First-principles data

## tetragonal LaLiOTe (P4/nmm, no. 129)
DFT-r2SCAN results
electron density-of-states effective mass: 3.3 m_e
conduction-band effective DOS at 300 K: 1.5e+20 cm^-3
CB1–CB2 separation: 0.00 eV
effective mass of holes: 0.59 m_e
density of states effective mass of holes: 3.2 m_e
valence band effective density of states Nv at 300 K: 1.5e+20 cm^-3

## Cr3TeBr7 (P3m1)
r²SCAN+U+rVV10 results
electron density-of-states effective mass: 4.1 m_e
conduction-band effective DOS at 300 K: 2.1e+20 cm^-3
E(next same-spin CB) − E(lowest CB): 0.18 eV
effective mass of holes: 3.0 m_e
density of states effective mass of holes: 5.2 m_e
valence band effective density of states Nv at 300 K: 3e+20 cm^-3

## FeBr3 (P1)
r²SCAN+U+rVV10 results
electron density-of-states effective mass: 8.8 m_e
conduction-band effective DOS at 300 K: 6.5e+20 cm^-3
E(next same-spin CB) − E(lowest CB): 0.03 eV
effective mass of holes: 2.6 m_e
density of states effective mass of holes: 5.8 m_e
valence band effective density of states Nv at 300 K: 3.5e+20 cm^-3

## monoclinic HgPoCl (C2/m, no. 12)
r²SCAN+rVV10 results
electron density-of-states effective mass: 0.26 m_e
conduction-band effective DOS at 300 K: 3.4e+18 cm^-3
CB1–CB2 separation: 1.20 eV
effective mass of holes: 0.19 m_e
density of states effective mass of holes: 0.83 m_e
valence band effective density of states Nv at 300 K: 1.9e+19 cm^-3

## orthorhombic SnAgYS3 (Pnma, no. 62)
DFT-r2SCAN results
electron density-of-states effective mass: 1.0 m_e
conduction-band effective DOS at 300 K: 2.7e+19 cm^-3
CB1–CB2 separation: 0.10 eV
effective mass of holes: 1.1 m_e
density of states effective mass of holes: 1.6 m_e
valence band effective density of states Nv at 300 K: 5.1e+19 cm^-3

## tetragonal Pb2B2S5 (P41212, no. 92)
DFT-r2SCAN results
electron density-of-states effective mass: 2.1 m_e
conduction-band effective DOS at 300 K: 7.7e+19 cm^-3
CB1–CB2 separation: 0.00 eV
effective mass of holes: 1.5 m_e
density of states effective mass of holes: 2.7 m_e
valence band effective density of states Nv at 300 K: 1.1e+20 cm^-3

## trigonal CdGeIrO6 (P-31c, no. 163)
DFT-r2SCAN results
electron density-of-states effective mass: 3.7 m_e
conduction-band effective DOS at 300 K: 1.8e+20 cm^-3
E(next same-spin CB) − E(lowest CB): 0.00 eV
effective mass of holes: 3.4 m_e
density of states effective mass of holes: 5.1 m_e
valence band effective density of states Nv at 300 K: 2.9e+20 cm^-3

## tetragonal ordered Cs0.25K0.75H (I4/mmm, no. 139)
r²SCAN+rVV10 results
electron density-of-states effective mass: 0.87 m_e
conduction-band effective DOS at 300 K: 2e+19 cm^-3
CB1–CB2 separation: 0.43 eV
effective mass of holes: 1.2 m_e
density of states effective mass of holes: 1.8 m_e
valence band effective density of states Nv at 300 K: 5.9e+19 cm^-3

## triclinic CsPdS2O8 (P-1, no. 2)
DFT-r2SCAN results
electron density-of-states effective mass: 5.2 m_e
conduction-band effective DOS at 300 K: 3e+20 cm^-3
E(next same-spin CB) − E(lowest CB): 2.23 eV
E_CBM(opposite spin) − E_CBM: 2.19 eV
effective mass of holes: 7.1 m_e
density of states effective mass of holes: 9.3 m_e

## monoclinic TaTi2YO8 (C2/m, no. 12)
DFT-r2SCAN results
electron density-of-states effective mass: 4.1 m_e
conduction-band effective DOS at 300 K: 2.1e+20 cm^-3
CB1–CB2 separation: 0.08 eV
effective mass of holes: 2.2 m_e
density of states effective mass of holes: 2.2 m_e
valence band effective density of states Nv at 300 K: 8e+19 cm^-3

## orthorhombic TaYON2 (Pnma, no. 62)
DFT-r2SCAN results
electron density-of-states effective mass: 0.73 m_e
conduction-band effective DOS at 300 K: 1.6e+19 cm^-3
CB1–CB2 separation: 0.00 eV
effective mass of holes: 0.40 m_e
density of states effective mass of holes: 1.2 m_e
valence band effective density of states Nv at 300 K: 3.4e+19 cm^-3

## trigonal CrTlGeCl6 (P312, no. 149)
r²SCAN+U+rVV10 results
electron density-of-states effective mass: 6.7 m_e
conduction-band effective DOS at 300 K: 4.4e+20 cm^-3
E(next same-spin CB) − E(lowest CB): 0.00 eV
effective mass of holes: 2.7 m_e
density of states effective mass of holes: 2.4 m_e
valence band effective density of states Nv at 300 K: 9.6e+19 cm^-3